Calculated properties

The (001) surface of Ti4Pd4Zn in I4/mmm (7.6 Å film) was studied in r²SCAN, where its computed bandgap equals 0.00 eV.